crystal & symmetry & method & E$_{form}$ [eV atom⁻¹] \\
\hline
Cu$_2$B$_3$S$_2$ & I4/m & GGA-PBE & -0.06 \\
Ta2Os & I4/mmm & r2SCAN meta-GGA & -0.35 \\